tetragonal ScVO$_{4}$ (110) deposited on hexagonal Na$_{3}$As (10$\bar{1}$0) by r2SCAN+rVV10 => interfacial work of separation 0.588 J/m2, closest atomic contact across the interface 2.17 Å, interfacial dipole shift 2.45 eV
Fm-3m Pd(100) on Ia-3 Sc2O3(110) by r2SCAN+rVV10 (remark: this method failed a lab check: work of separation) => interfacial work of separation 1.46 J/m2
cubic Yb (100)/cubic BaO (100) by r2SCAN+rVV10 with HSE06 band edges (remark: this method failed a lab check: a barrier's change between two metals on one substrate) => n-type Schottky barrier height 0.0308 eV, p-type Schottky barrier height 3.20 eV
Ag(111) on Al2SiO5(101) (andalusite structure) by r2SCAN+rVV10 with HSE06 band edges => n-type Schottky barrier height 2.64 eV